Calculated properties

Li3Cu (Pm-3m) | PBE | volume 15 Å³ per atom